Crystal & Space group & Functional & Remark & DOS near E_F (about ±0.4 eV) [states/eV per atom] \\
\hline
trigonal Pt3S2Se8Zr2 & P-3m1 & GFN1-xTB (tight binding) & doubtful: it relaxed to a cell whose proportions differ from the given one's by over 8% & 0.536 \\